Calculations on Mo<sub>4</sub>GaAlC<sub>2</sub> (P-6m2, No. 187) with DFT (r2SCAN) yield an enthalpy of formation of -0.15 eV/atom. Calculations on Ca2Ir5SnSi2 (P4/mbm) with DFT (r2SCAN) yield an enthalpy of formation of -0.68 eV/atom. With r2SCAN+rVV10, we obtain for Cs<sub>2</sub>RbTlBr<sub>6</sub> (P2<sub>1</sub>/c, No. 14) an enthalpy of formation of -1.48 eV/atom. With DFT (r2SCAN), we obtain for RaSeO<sub>3</sub> (P2<sub>1</sub>/m, No. 11) an enthalpy of formation of -2.01 eV/atom. With DFT (r2SCAN), we obtain for LaCoIrSi<sub>2</sub> (I-4m2, No. 119) an enthalpy of formation of -0.89 eV/atom. Calculations on La<sub>2</sub>AmO<sub>5</sub> (C2/c, No. 15) with DFT (r2SCAN) yield an enthalpy of formation of -3.45 eV/atom. With DFT (r2SCAN), we obtain for Zr<sub>2</sub>VGa<sub>2</sub> (P4/mbm, No. 127) an enthalpy of formation of -0.58 eV/atom. With r2SCAN+rVV10, we obtain for Cs<sub>3</sub>InP<sub>2</sub> (P-1, No. 2) an enthalpy of formation of -0.54 eV/atom. With DFT (r2SCAN), we obtain for PmCuOS (P4/nmm, No. 129) an enthalpy of formation of -2.21 eV/atom. Calculations on RaCo<sub>2</sub>CmO<sub>5</sub> (P4/mmm, No. 123) with r2SCAN+U yield an enthalpy of formation of -2.24 eV/atom. Calculations on Tl3Br7Cl (Cm) with r2SCAN+rVV10 yield an enthalpy of formation of -0.59 eV/atom. With DFT (r2SCAN), we obtain for Sc<sub>4</sub>CoRh<sub>2</sub>Pd (R-3m, No. 166) an enthalpy of formation of -0.82 eV/atom. With r2SCAN+rVV10, we obtain for C14H6AgN7O3 (Cm) an enthalpy of formation of 0.14 eV/atom. With DFT (r2SCAN), we obtain for ScTi2In4 (I4/mmm) an enthalpy of formation of -0.32 eV/atom. With DFT (r2SCAN), we obtain for PrMg<sub>3</sub> (Fm-3m, No. 225) an enthalpy of formation of -0.15 eV/atom. Experimentally, it has a formation enthalpy of -46.7 kJ/mol. With DFT (r2SCAN), we obtain for La<sub>2</sub>Pt<sub>3</sub>Al<sub>4</sub>Ge (P-4m2, No. 115) an enthalpy of formation of -1.06 eV/atom. Calculations on Rh4Sn3P (Pm) with DFT (r2SCAN) yield an enthalpy of formation of -0.52 eV/atom. Calculations on rhombohedral Mg2TcGa3 (R-3m, no. 166) with DFT (r2SCAN) yield an enthalpy of formation of -0.28 eV/atom. With DFT (r2SCAN), we obtain for TiCo<sub>3</sub>Zn<sub>2</sub> (Cmmm, No. 65) an enthalpy of formation of -0.16 eV/atom. Calculations on BaIn<sub>11</sub>Ga (C2/m, No. 12) with DFT (r2SCAN) yield an enthalpy of formation of -0.14 eV/atom. With DFT (r2SCAN), we obtain for SrPd2Al (P63/mmc) an enthalpy of formation of -0.77 eV/atom. Calculations on Sc<sub>6</sub>IrAg<sub>5</sub> (Immm, No. 71) with DFT (r2SCAN) yield an enthalpy of formation of -0.42 eV/atom. Calculations on NpHICl (R3m, No. 160) with r2SCAN+rVV10 yield an enthalpy of formation of -1.56 eV/atom. With r2SCAN+rVV10, we obtain for RbCuMgSe<sub>2</sub> (Cmme, No. 67) an enthalpy of formation of -1.07 eV/atom.